Calculated properties

Formula  System  Theory  Remark  Result
thermal atomic layer deposition of NiSi from NiCl₂, followed by SiHCl₃ and then H₂, on the mixed Ni/Si-terminated NiSi(111) surface  doses: 10 Pa for 2 s then 100 Pa for 10 s then 100 Pa for 10 s, with 5 s purges  a mean-field microkinetic model on RPBE//rev-vdW-DF2 (worse than guessing on published processes)  this model missed its lab check; growth may be false or begin too cold, as the functionals may put it too far downhill; growth from the precursor alone may be false; no growth of NiSi; a gap in growth may be false, as a full layer can jam in the model  net Ni growth per cycle (300 °C) 0.019 atoms/nm²; net Si growth per cycle (300 °C) 0.00 atoms/nm²
thermal ALD of Ni₂Si on Ni-terminated δ-Ni₂Si(100) (b < a < c setting) using Ni(CO)₄ followed by SiH₃Cl  doses: 10 Pa for 2 s then 100 Pa for 10 s, with 5 s purges  a mean-field microkinetic model on RPBE//rev-vdW-DF2 (worse than guessing on published processes)  this model missed its lab check; growth from the precursor alone may be false; the model has no sink for the precursor's carbon, so any that stays limits growth; saturation is unsure, as dense layers rebuild the surface; unlimited, CVD-like growth from an endless supply of gas, off the film's composition, with solid C favoured  net Ni growth per cycle (300 °C) 28000 atoms/nm²; net Si growth per cycle (300 °C) 56000 atoms/nm²
thermal ALD of nickel on Ni(111) from Ni(1-dimethylamino-2-propoxide)2 with NH₃ then H₂ as co-reactants  doses: 10 Pa for 2 s then 100 Pa for 10 s then 100 Pa for 10 s, with 5 s purges, dmap: 1-dimethylamino-2-propoxide  a mean-field microkinetic model on optB88-vdW//rev-vdW-DF2 (worse than guessing on published processes)  this model missed its lab check; the model has no sink for the precursor's carbon, so any that stays limits growth; self-limited growth  net Ni growth per cycle (200 °C) 18 atoms/nm²; net Ni growth per cycle (300 °C) 20 atoms/nm²
thermal ALD of NiSi₂ on Si-terminated NiSi₂(111) using Ni(iPr-dad)2 followed by Si₂H₆  doses: 10 Pa for 2 s then 100 Pa for 10 s, with 5 s purges, iPr-dad: 1,4-diisopropyl-1,4-diazabutadiene  a mean-field microkinetic model on optB88-vdW//rev-vdW-DF2 (worse than guessing on published processes)  this model missed its lab check; growth from the precursor alone may be false; the model has no sink for the precursor's carbon, so any that stays limits growth; no growth of NiSi2, with solid Si3N4 favoured; that may be false, as this functional puts deposition too far uphill  net Ni growth per cycle (200 °C) 0.0065 atoms/nm²; net Si growth per cycle (200 °C) 0.013 atoms/nm²